Calculated properties

[r2SCAN+rVV10] CrOCl [Pmmn]: highest spin magnetic moment among all atomic sites = 2.910 μB
[rVV10] MnNiS4 [C2/m], sheet, 2-layer-thick film: work function Φ = 5.96 eV
[PBEsol+D3(BJ)] CaZnAs [C2/m]: calculated smallest valence-to-conduction band gap at the same k-point = 0.775 eV
[GGA-PBEsol] Al5PSb4 [I-4]: directionally averaged hole effective mass (harmonic mean) = 0.234 m_0, arithmetic mean of the Voigt and Reuss shear moduli = 31.58 GPa, Young's modulus (Voigt–Reuss–Hill average) = 80.44 GPa, elastic tensor component C11 = 94.95 GPa, elastic tensor component C12 = 37.87 GPa
[r2SCAN+SOC] PdAu3In3Sn3 [P3m1], neutral In vacancy (next to 1 Au, 3 Pd and 6 Sn), 30-atom cell (remark: doubtful): density of states N(E) averaged over approximately EF ± 0.4 eV = 0.361 states/eV per atom
[r2SCAN+SOC] Ag4CuZn5 [P4/mmm], (110) slab, slab thickness = 8.4 Å (remark: doubtful): density of states N(E) averaged over approximately EF ± 0.2 eV = 0.207 states/eV per atom
[r²SCAN] Mg2Y [I4_1/amd], (001) slab, slab thickness = 13.8 Å: surface energy = 0.90 J m-2
[HSE] Cs2CeCl6 [Fm-3m], (111) surface, 12.2 Å film: surface energy = 0.04 J m-2
[HSEsol] ZnAlNO [Pca21], (100) surface, 5.5 Å film: E_vac − E_VBM = 6.14 eV
[MACE-MPA-0 (machine-learned potential)] SrIrZnO5 [C2/c], neutral O vacancy (site 1 of 3), 32-atom cell, from the pure elements: defect formation enthalpy ΔHf = 2.06 eV
[r²SCAN] Au6Cu5 [Immm], substitutional zinc on the gold site (next to 5 Au and 6 Cu), 1 of 18 replaced: substitution energy = -0.20 eV
[r²SCAN] Cr [Pm-3n], Li substituting for Cr (14-fold site), 1 in 32: substitution energy = 2.32 eV